DFT results

With r2SCAN+rVV10, we obtain for K2BaMgSb2 in #26 a mean Bader charge on potassium atoms of 0.73 e, a mean Bader charge on barium atoms of 1.25 e, a mean Bader charge on magnesium atoms of 1.46 e and a mean Bader charge on antimony atoms of -2.08 e. With r²SCAN, we obtain for FeCo3Al4 in #123 a Vzz(Fe) of -4.20 ×10²¹ V/m² and an EFG asymmetry parameter η at the Fe site of 0.00.